Simulation summary

| Compound | Symmetry | Functional | Computed smallest direct gap [eV] | Hole mass (harmonic mean over directions) [m_e] |
|---|---|---|---|---|
| AuNa3Se2 | No. 167 | hybrid DFT (HSE06) | 3.559 | 0.985 |